## Na2NbI6 [P321, #150]
r2SCAN+rVV10 results
maximum local magnetic moment: 0.79 μB
spontaneous magnetization: 0.03 T
E(lowest non-FM order) − E(FM): 2 meV per magnetic atom

## FeTiTaO6 [P42nm]
DFT (r2SCAN) results
maximum local magnetic moment: 3.92 μB
spontaneous magnetization: 0.00 T
E(lowest non-FM order) − E(FM): -11 meV per magnetic atom

## PdHfF6 [R-3, #148]
r2SCAN+rVV10 results
maximum local magnetic moment: 1.46 μB
spontaneous magnetization: 0.00 T
E(lowest non-FM order) − E(FM): -5 meV per magnetic atom

## Ruddlesden-Popper Sr3Mn2O7
DFT (r2SCAN) results
maximum local magnetic moment: 2.41 μB
spontaneous magnetization: 0.00 T
E(lowest non-FM order) − E(FM): -80.1 meV per magnetic atom

## Sc4CuGa3 [Amm2, #38]
DFT (r2SCAN) results
maximum local magnetic moment: 0.17 μB
spontaneous magnetization: 0.10 T
abs((N_↑ − N_↓)/(N_↑ + N_↓)) at EF: 12 %
E(lowest non-FM order) − E(FM): 8 meV per magnetic atom

## CuSc8Al7F48 [P-1, #2]
DFT (r2SCAN) results
remark: the magnetic order is undecided
maximum local magnetic moment: 1.27 μB
spontaneous magnetization: 0.03 T
E(lowest non-FM order) − E(FM): 0.0 meV per magnetic atom

## Fe11O12 [P-1, #2]
r2SCAN+U+rVV10 results
maximum local magnetic moment: 3.87 μB
spontaneous magnetization: 0.00 T
E(lowest non-FM order) − E(FM): -54 meV per magnetic atom

## MnGe2Se4 [C2/m]
HSE06+D3 results
maximum local magnetic moment: 4.47 μB
spontaneous magnetization: 0.00 T

## RbFeTi3O8 [Cm, #8]
r2SCAN+U results
maximum local magnetic moment: 3.97 μB
spontaneous magnetization: 0.00 T
E(lowest non-FM order) − E(FM): -3 meV per magnetic atom

## SmUN2 [P4/mmm, #123]
DFT (r2SCAN) results
remark: 4f moments left out
maximum local magnetic moment: 1.66 μB
spontaneous magnetization: 0.00 T
abs((N_↑ − N_↓)/(N_↑ + N_↓)) at EF: 0.00 %
E(lowest non-FM order) − E(FM): -24 meV per magnetic atom

## CuCrSbO6 [P4_2nm, #102]
r2SCAN+U results
maximum local magnetic moment: 1.69 μB
spontaneous magnetization: 0.00 T
E(lowest non-FM order) − E(FM): -92 meV per magnetic atom

## Ta3MnFe8 [P3m1, #156]
DFT (r2SCAN) results
maximum local magnetic moment: 3.60 μB
spontaneous magnetization: 1.46 T
abs((N_↑ − N_↓)/(N_↑ + N_↓)) at EF: 19 %
E(lowest non-FM order) − E(FM): 14 meV per magnetic atom

## Ce5AgSn3 [P6_3/mcm, #193]
r2SCAN+rVV10 results
maximum local magnetic moment: 1.34 μB
spontaneous magnetization: 0.31 T
abs((N_↑ − N_↓)/(N_↑ + N_↓)) at EF: 93 %
E(lowest non-FM order) − E(FM): 25 meV per magnetic atom

## CsIr2O6 [Fd-3m, #227]
DFT-PBEsol results
maximum local magnetic moment: 0.11 μB
spontaneous magnetization: 0.06 T
abs((N_↑ − N_↓)/(N_↑ + N_↓)) at EF: 6 %

## SbSi15F64 [P-43m, #215]
rev-vdW-DF2 results
remark: the magnetic order is undecided
maximum local magnetic moment: 0.14 μB
spontaneous magnetization: 0.01 T

## Rb3Sn4 [I-43m, #217]
DFT (r2SCAN) results
maximum local magnetic moment: 0.09 μB
spontaneous magnetization: 0.03 T
abs((N_↑ − N_↓)/(N_↑ + N_↓)) at EF: 91 %
E(lowest non-FM order) − E(FM): 8 meV per magnetic atom